Simulation summary

formula	symmetry	system	method	remark	result
β-Ga2O3	C2/m	interstitial Ga, charge +1, atom: O with 4 Ga at 1.93 to 2.12 Å, 2.0 Å from the defect	r2SCAN meta-GGA	-	O Bader charge q (ground state) -1.31 e; Bader charge difference Δq of O (defective minus pristine crystal) -0.01 e
initially bare TiN(100) with 2.8 N per nm² removed and 3 F put in place of each	-	lateral cell area of 0.71 nm²	r2SCAN+rVV10	a rebuilt layer, which a real surface needn't reach; from a provisional projection	avg. ICOHP (Ti–N back bonds, intact), before modification, surface Ti binding 1 added F -3.35 eV; avg. ICOHP (Ti–N back bonds, intact), after modification, surface Ti bound to 1 added F -3.61 eV
amorphous SiO₂ film surface with an areal OH density of 4.1/nm²	-	reaction [C5H15N2Si]* + Ru(tmm)(CO)3 → [C5H15N2Si]Ru(tmm)(CO)2* + CO (Ru(tmm)(CO)3 = tricarbonyl(trimethylenemethane)ruthenium) at a full inhibitor layer of tris(dimethylamino)(methyl)silane (bound by SiMe(NMe2)3 + H* → SiC5H15N2* + C2H7N; 1.4 per nm²), lateral cell area: 1.45 nm²	r2SCAN+rVV10	not checked against measurements; an unconfirmed saddle; one patch of a glass that a learned potential made; the slab has a lower form	ΔE_TS (vs. separated reactants) 1.37 eV; E_a from the adsorbed state 2.01 eV
O-covered Re(0001) (8.6 O atoms per nm² on the terrace)	-	etch step *ReO + *O → ReO2(g) (the Re is an adatom, and takes O from the terrace), lateral cell area of 1.05 nm²	r2SCAN+rVV10	-	Re-O separation at the saddle point (bond formed in the reaction) 2.89 angstrom; Re–O separation at the saddle point (shortest of 3 bonds broken in the reaction) 2.02 angstrom; length of the longest of 3 scissile Re-O bonds in the transition-state geometry 2.06 angstrom; lower bound on the imaginary frequency of the first-order saddle point 36 cm⁻¹